{"compound": "polar orthorhombic (space group No. 29) Hf0.5Zr0.5O2 co-substituted with Gd (3.12% of cation sites) and Ga (3.12% of cation sites) plus compensating O-site vacancies (1.56% of O sites)", "system": "stress-free, one quasi-random Hf15Zr15GdGaO63 cell, uniform polarization reversal with the polar and spacer layers swapping roles", "method": "LDA", "remark": "the same calculation in r2SCAN+rVV10 missed its lab check; real films switch at far lower fields", "intrinsic coercive field from the maximum slope of the switching path, forward [MV/cm]": 8.3, "intrinsic coercive field from the maximum slope of the switching path, backward [MV/cm]": 8.1}
{"compound": "interstitial Ru in amorphous Zr2Al2O7", "system": "charge -1, mean over cells' lowest sites", "method": "r2SCAN", "remark": "this method missed its lab check; a learned potential made the glass", "nearest-neighbor distance of Ru [angstrom]": 2.10}
{"compound": "addition WO2Cl2(g) + Si2H6(g) → WO(SiH3O)(SiH3)Cl2(g)", "method": "ωB97X-D3(BJ)", "partial charge on the product's tungsten atom (Hirshfeld scheme) [e]": 0.65, "partial charge on the reaction-site silicon of the product (Hirshfeld) [e]": 0.42}
{"compound": "a-Al2O3-coated a-Si3N4", "system": "O atom (bonded to 2 Al at 1.68 to 1.71 Å with an angle of 126°; 2.4 Å into the amorphous Al2O3 from the interface) in a stack", "method": "r²SCAN ΔSCF on HSE06 geometries", "remark": "atoms' shifts narrowly missed their lab check; one small model of the interface", "oxygen 1s binding energy minus its average over the interior of the amorphous Al2O3 layer [eV]": -1.56}
{"compound": "clean Mo(110) surface versus an a-SiO2 surface with 4.1 OH groups per nm²", "system": "initial uptake of HfI4 with no inhibitor, precursor at 10 Pa", "method": "transition-state theory on r²SCAN+rVV10 (no better than guessing on published processes)", "remark": "this method missed its lab check on sticking probabilities; first steps on ideal surfaces, not a film's selectivity; one patch of a glass that a learned potential made; the reference surface relaxed to a lower form; the slab has a lower form; this approach missed its lab check on selectivity; uptake on Mo(110) may be too high", "base-10 logarithm of the uptake rate on Mo(110) relative to SiO2 at 150 °C": 0.0, "base-10 logarithm of the uptake rate on Mo(110) relative to SiO2 at 250 °C": 0.0, "base-10 logarithm of the uptake rate on Mo(110) relative to SiO2 at 350 °C": 0.0}
{"compound": "Al(Me-amd)Cl adsorbed on Al/Ni-terminated NiAl(110)", "system": "Me-amd: N,N'-dimethylacetamidinate", "method": "rev-vdW-DF2", "nearest surface Ni distance from adsorbate Al [angstrom]": 2.32, "nearest-neighbour distance from adsorbate Al to surface Al [angstrom]": 2.87, "nearest surface Al distance from adsorbate N [angstrom]": 2.24, "longest Al–N bond in the adsorbed species [angstrom]": 1.99, "longest C–N bond in the adsorbed species [angstrom]": 1.47, "internal Al-C bond length of the adsorbate [angstrom]": 2.42}
{"compound": "bimolecular gas-phase exchange PtCl2(CO)2 + Zn(C2H5)2 → Pt(C2H5)Cl(CO)2 + Zn(C2H5)Cl", "method": "PW6B95-D3(BJ)//ωB97X-D3(BJ)", "remark": "not checked against measurements", "H(products) − H(reactants) at 298 K [kJ/mol]": -110.0}
{"compound": "one Cd atom on free-standing graphene with a six-atom hole (one ring)", "method": "rev-vdW-DF2 on r²SCAN+rVV10 geometries", "remark": "the same calculation in r2SCAN+rVV10 missed its lab check", "binding energy at the most stable site, relative to the free atom (positive = bound) [eV]": 3.45, "most favourable site energy, adatom on the perfect sheet taken as zero [eV]": -3.31}
{"compound": "second transition state in the aqueous cleavage of the B-O bond of B(OH)F-OSi(OH)3 (a cluster model of borosilicate glass) by H3PO4", "system": "3 further explicit waters, etchant at 1 mol/L, associative path; at this point: 2 H transfers", "method": "B3LYP-D4/C-PCM", "B-O bond distance (bond to the leaving group) [angstrom]": 1.500, "magnitude of the imaginary vibrational frequency [1/cm]": 224}
{"compound": "polar orthorhombic (Pca21) HfO2 with W on 6.25% of the cation sites and compensating vacancies on 3.12% of the cation sites", "system": "stress-free, one quasi-random Hf29W2O64 cell, single domain, axis 1 the long one and 3 along the polarization as counted from fluorite", "method": "HSE06", "remark": "not checked against measurements", "piezoelectric stress coefficient e33 [C/m²]": -2.13, "piezoelectric stress coefficient e31 [C/m²]": -3.72, "piezoelectric stress coefficient e32 [C/m²]": -2.38, "piezoelectric stress coefficient e15 [C/m²]": -0.51, "piezoelectric stress coefficient e24 [C/m²]": 0.24}
{"compound": "m-ZrO2 (011) slab in vacuum (P21/c, 8 cation layers)", "system": "at -1.5% biaxial strain, bare", "method": "HSE06 on r²SCAN+rVV10 geometries", "remark": "not checked against measurements; the k-mesh can miss a band edge", "electron affinity measured from the bulk EC to the mean of the two surface vacuum levels [eV]": 2.61}
{"compound": "Nb(110) with 0.8 Cl/nm² on the terrace", "system": "etch step *NbOCl + *Cl → NbOCl2(g) (the Nb is an adatom, and takes Cl from the terrace), 1.23 nm² cell", "method": "rev-vdW-DF2//r²SCAN+rVV10", "remark": "not checked against measurements", "ΔE to the adsorbed final state, prior to desorption [eV]": 0.27}
{"compound": "methylated amorphous SiO2 (a model of SiOCH), with 2.8 Si-CH3 and 1.4 OH per nm², carrying the product of O-H* + Ru(EtCp)2 → O-Ru(EtCp)* + EtCpH", "system": "reaction Ru(EtCp)* + H2 → RuH(EtCp)* + H* (with that H on an atom that held the fragment), 1.45 nm² cell, gas at 10 Pa", "method": "transition-state theory on ωB97M-V//r²SCAN+rVV10", "remark": "not checked against measurements; one patch of a glass that a learned potential made; the precursor's own reaction is doubtful; the slab may have a lower form", "Arrhenius activation energy for reaction from the adsorbed state (250 °C) [eV]": 0.95, "decadic logarithm of the rate coefficient in s⁻¹ for reaction out of the adsorbed state at 250 °C": 4.0, "log10 of the back-reaction rate constant in s⁻¹ at 250 °C": 12.1, "base-10 logarithm of the per-site forward rate in s⁻¹ at 250 °C, assuming no reverse reaction": -2.3}
{"compound": "a Si dangling bond (backed by three O) near the interface of SiO2 on Si(001) (model 4)", "system": "3.3 Å into the amorphous SiO2 from interface 1, total charge 0, reaction: Si• + H2 → Si-H + H", "method": "HISS", "remark": "one path at one site in one model; the products have a lower arrangement; the same calculation in HSE06 missed its lab check", "Ea,rev [eV]": 0.33, "energy of the final state relative to the initial state [eV]": 0.19}
{"compound": "β-Si3N4(0001) surface terminated with 6.0 NH2 and 6.0 NH per nm²", "system": "band of the antisymmetric deformation of CH3 bonded to Si (4 modes per cell) at the reacting site after the step N-H* + SiMe3Cl → N-SiMe2Cl* + CH4, 1.5 nm² cell", "method": "rev-vdW-DF2", "remark": "not checked against measurements; the product may have lower forms", "infrared intensity per cell for polarization perpendicular to the surface [km/mol]": 6.2}
{"compound": "Si DB with Si_2O backbonding near the interface of HfO2/SiO2/Si(001)", "system": "0.6 Å into the Si from interface 1, the upper (001) face of Si against SiO2, total charge 0, reaction: Si• + NH3 → Si-NH2 + H", "method": "r²SCAN+rVV10", "remark": "one path at one site in one model; the bonds that change differ from those named; the released atom ends up bonded, not free; may include a change elsewhere in the stack; the products have a lower arrangement; not checked against measurements", "EFS relative to neutral DB + NH3(g) [eV]": -0.71}